Calculated properties

Crystal & Symmetry & System & Theory & Result \\
\hline
Na2CrF4 & P21/c & - & DFT-r2SCAN & calculated density 3.27 g/cm3; energy above the lowest-energy combination of other phases 86 meV/atom; cohesive energy (E$_{coh}$) 4.18 eV per atom \\
CsNaAg$_{4}$Te$_{3}$ & P4/mmm, tetragonal & - & r²SCAN+rVV10 & calculated density 6.53 g/cm3; energy above the lowest-energy combination of other phases 42 meV/atom; cohesive energy (E$_{coh}$) 2.94 eV per atom \\
NaGd$_{2}$F$_{7}$ & Immm, orthorhombic & - & DFT-PBE & magnetic moment 0.00 μ_B/atom \\
NaNbS$_{2}$ & P6$_{3}$/mmc, hexagonal & start: r²SCAN & G0W0@r²SCAN & minimum direct G0W0 band gap (r2SCAN starting point) 1.86 eV; r2SCAN-based G0W0 direct–fundamental gap difference 0.74 eV \\
Cu2InVS4 & P2 & - & DFT-r2SCAN & average volume per atom 24.6 Å³/atom \\
phenacite-type Li$_{2}$MoO$_{4}$ & - & - & DFT-HSE06 & computed min. direct gap 6.00 eV \\
HfNbTe & P4/nmm, tetragonal & - & r²SCAN+D4 & computed band gap E$_{g}$ 0.00 eV \\
Sr3PtCd5 & C2 & - & DFT-r2SCAN & magnetic moment 0.00 μ_B/atom \\
Pd$_{2}$InBi$_{2}$ & P4/mmm, tetragonal & - & DFT-r2SCAN & computed band gap E$_{g}$ 0.00 eV \\
ScVIr$_{5}$B$_{3}$ & Cmmm, orthorhombic & - & DFT-PBE & average volume per atom 12.9 Å³/atom \\
ZrNi$_{12}$B$_{6}$ & R-3m, rhombohedral & - & DFT-PBE & average volume per atom 9.9 Å³/atom \\
U$_{5}$IrSb$_{3}$ & P6$_{3}$/mcm, hexagonal & - & DFT-PBE & calculated density 13.02 g/cm3; energy above the lowest-energy combination of other phases 29 meV/atom; cohesive energy (E$_{coh}$) 5.45 eV per atom; DOS(E$_{F}$) 2.86 per eV per atom \\